Computed values

r2SCAN+rVV10 gives amorphous ZnO-In2O3-SnO2-SiO2 (17.2 mol% SnO2, 14.9 mol% In2O3 and 8 mol% SiO2, balance ZnO) (remark: a learned potential made the glass) a density of 5.975 g/cm³, a Young's modulus of 99.874 GPa, a mean coordination of the cations of 4.875, a mean bond length of 2.033 Å and a formation energy of -1.790 eV/atom.
r2SCAN+rVV10 gives amorphous La2O3-HfO2-SiO2 (27.5 mol% HfO2 and 19.8 mol% SiO2, balance La2O3) (remark: a learned potential made the glass) a density of 6.440 g/cm³, a Young's modulus of 91.597 GPa, a mean coordination of the cations of 6.396, a mean bond length of 2.357 Å and a formation energy of -3.662 eV/atom.
r2SCAN+rVV10 gives amorphous Ta2O5-Bi2O3 (47 mol% Bi2O3, balance Ta2O5) (remark: a learned potential made the glass) a density of 8.28 g/cm³.
r2SCAN+rVV10 gives amorphous ZrO2-Ta2O5-SiO2-Y2O3 (19.5 mol% SiO2, 15.2 mol% Ta2O5 and 6.7 mol% Y2O3, balance ZrO2) (remark: a learned potential made the glass) a density of 5.701 g/cm³, a Young's modulus of 106.563 GPa, a mean coordination of the cations of 5.949, a mean bond length of 2.060 Å and a formation energy of -3.393 eV/atom.